First-principles data

crystal; space group; system; method; remark; result; experiment
MoSiC2; P-4m2; -; GGA-PBE; -; ΔHf 0.39 eV/atom; -
Nb3CN2; P-6m2; neutral C-on-N antisite, 24-atom cell, from the pure elements; GGA-PBE; doubtful: it includes the strain energy of another functional's geometry; ΔEf 2.06 eV; -
Zr2HfN3(001) slab; Immm; slab thickness = 19.3 Å; vdW-DF-cx; doubtful: it includes the strain energy of another functional's geometry; surface energy per unit area 3.13 J m-2; -
S phase (Al2CuMg); -; -; GGA-PBE; -; density of states within about 0.4 eV of the Fermi energy 0.267 states/eV per atom; -
Ca3MgF8; Pm-3m; -; GGA-PBE; -; cell volume per atom 13.1 A^3/atom; -
Na3As-type Rb3As(0001) slab; -; slab thickness = 21.8 Å; DFT-LDA; doubtful; density of states within about 0.2 eV of the Fermi energy 0.146 states/eV per atom; -
SnTaS4; P2/m; -; PBE+D3(BJ); -; average interlayer spacing 5.626 Å; -
rock-salt CrN(110) slab; -; slab thickness = 8.6 Å; revPBE; "not the ground state; doubtful: it includes the strain energy of another functional's geometry"; surface energy per unit area 1.00 J m-2; -
InSb(010) slab; Pmmn; slab thickness = 6.1 Å; WC; doubtful: it includes the strain energy of another functional's geometry; surface energy per unit area 0.40 J m-2; -
PdPtCo2Si2; P-4m2; -; SevenNet-l3i5 (machine-learned potential); -; "GH 55.89 GPa; Hill-averaged Young's modulus 152.1 GPa; single-crystal elastic constant C11 268.4 GPa; single-crystal elastic constant C12 162.7 GPa; single-crystal elastic constant C13 128.9 GPa; single-crystal elastic constant C33 266.4 GPa"; -
AlLaO3; I4/mcm; neutral vacancy on the La sublattice (V_La), supercell size: 40 atoms; GGA-PBE; -; "average nearest-neighbor outward relaxation at the defect site 0.090 Å; maximum host-atom displacement 0.303 Å"; -
SiGe7; R3m; neutral Ge vacancy (site 2 of 3), under +1.6% of biaxial strain in the (111) plane, 32-atom cell; GGA-PBEsol; -; "average nearest-neighbor outward relaxation at the defect site -0.189 Å; maximum host-atom displacement 0.406 Å"; -
HgCdS2; -; thin film exposing the (11-20) face, ~8 Å thick; GGA-PBE; -; VBM depth below vacuum 5.81 eV; -
PdAs2(001) slab; Pa-3; slab thickness = 9.0 Å; optB88-vdW; -; density of states within about 0.2 eV of the Fermi energy 0.507 states/eV per atom; -
NbTiCN; R3m; Mn replacing Ti (Mn_Ti), on 1 of 7 sublattice sites; GGA-PBEsol; -; "density of states within about 0.4 eV of the Fermi energy 0.396 states/eV per atom; spin polarization around the Fermi energy 1.74 %; total spin moment ms of the cell 0.915 μ_B; largest local magnetic moment (spin contribution) 0.798 μ_B"; -
Ti6CN5; Cmmm; -; DFT-LDA; -; density of states within about 0.4 eV of the Fermi energy 0.378 states/eV per atom; -
L10 FePt; P4/mmm; (110) surface, 11.4 Å film; GGA-PBEsol; -; workfunction 5.07 eV; -
Pd2Co3(001) slab; C2/m; slab thickness = 12.3 Å; GGA-PBEsol; -; "average nearest-neighbor distance 2.459 Å; separation of the film's two opposite outermost atomic planes 11.37 Å; minimum distance between any two atoms 2.396 Å"; -
Al2Si2O7(001) slab; C2/c; slab thickness = 4.4 Å; GGA-PBEsol; -; calculated E_gap 3.81 eV; -
Zn3CdSeSTe2; Cm; -; PBE+D3(BJ); -; ΔHf -0.53 eV/atom; -
BiNa; -; thin film exposing the (110) face, ~7 Å thick ({100} of the parent cubic lattice), outermost Na replaced by Rb; GGA-PBE; doubtful; density of states within about 0.2 eV of the Fermi energy 1.075 states/eV per atom; -
Mg2SSe(110) slab; P4/mmm; slab thickness = 8.0 Å; SevenNet-l3i5 (machine-learned potential); -; surface energy per unit area 0.31 J m-2; -
B19 IrW(100) slab; -; slab thickness = 8.9 Å; r²SCAN; -; density of states within about 0.2 eV of the Fermi energy 0.743 states/eV per atom; -
SnHf3O8; P-43m; neutral O self-interstitial (O_i), supercell size: 24 atoms; GGA-PBE; -; maximum host-atom displacement 1.124 Å; -
TlCu2LaBa2O7; Pmm2; neutral vacancy on the Cu sublattice (V_Cu), supercell size: 26 atoms; GGA-PBE; -; density of states within about 0.4 eV of the Fermi energy 0.298 states/eV per atom; -
Al4ZnCu; I422; Li replacing Cu (Li_Cu), on 1 of 4 sublattice sites; GGA-PBE; -; "lattice parameter a 6.194 Å; lattice parameter c 4.946 Å; average nearest-neighbor distance at the 10-coordinate dopant site 2.651 Å; ΔV_atom/V_atom 0.810 %"; -
Sn4S5Te3; R3m; -; GGA-PBE; -; ΘD (elastic) 157.2 K; -
1T-PtSe2; P-3m1; two-dimensional crystal, number of layers: 2; GGA-PBE; -; VBM depth below vacuum 4.80 eV; -
MnZnBr4; P2/m; sheet, 2 layers; LDA (VWN); -; largest local magnetic moment (spin contribution) 4.407 μ_B; -
Mg3S2Se; P-3m1; P replacing Se (P_Se), on 1 of 4 sublattice sites; r²SCAN; doubtful: the moment doesn't fit the electron count, so bands are partly filled on this k-mesh; "total spin moment ms of the cell 0.778 μ_B; largest local magnetic moment (spin contribution) 0.236 μ_B"; -
VNb2HfC4(11-20) slab; R3m; slab thickness = 6.3 Å; GGA-PBE; -; surface energy per unit area 3.02 J m-2; -
trigonal Te; -; -; PBE+D3(BJ); -; "lattice parameter a 4.310 Å; lattice parameter c 5.975 Å"; a = 4.45, c = 5.9 Å (hexagonal)